Computed values

| Crystal | Space group | System | Method | Remark | Result | measured |
|---|---|---|---|---|---|---|
| GeO8Zr3 | Cmmm | - | HSE06@PBE | - | calculated maximum gap around the Fermi energy 4.206 eV; calculated gap between the highest occupied and lowest unoccupied levels 4.206 eV | - |
| β-N4Si3 (0001) surface | - | film thickness 5.8 Å | LDA | doubtful: it includes the strain energy of another functional's geometry | specific surface energy 3.00 J/m^2 | N4Si3 (phase not stated): mean surface energy = 1.8 J/m² (clean powder surface) |
| cubic diamond (C) | - | (110) face, H-terminated 10.1 Å slab | PBE | - | ionization potential (IP) 3.08 eV | - |
| Al2PAs | R3m | under -1.2% of biaxial strain in the (0001) plane ({111} on the underlying cubic axes) | PBEsol | - | a-axis length 3.894 Å; lattice parameter c 19.43 Å | - |
| ordered PbSe0.5Te0.5 (11-20) surface | R-3m | film thickness 8.8 Å | PBE | doubtful: it includes the strain energy of another functional's geometry | specific surface energy 0.24 J/m^2 | - |
| NbO5Ta | Pmm2 | Mo_Nb center (site 1 of 2), site fraction 1/4 | PBE | - | a-axis length 3.851 Å; length of lattice vector b 7.462 Å; lattice parameter c 6.213 Å; mean dopant–neighbour distance over the 5 closest atoms 1.923 Å; relative change in volume per atom -0.219 % | - |
| β-Hg | I4/mmm | (101) surface, 12.5 Å film | PBE | - | density of states within about 0.2 eV of the Fermi energy 0.246 states/eV per atom | - |
| rutile CrO2 | P42/mnm | Ga substituting for Cr, 1 in 8 | PBEsol | - | substitution energy 1.26 eV | - |